First-principles data

AlB3As4 (Imm2) was studied in r2SCAN+D3(BJ), where its mean atomic volume equals 16 Å³/atom.

Within PBE, CsLiClBr (R3m) (at 1 GPa) is found to have a computed E_gap of 4.2 eV.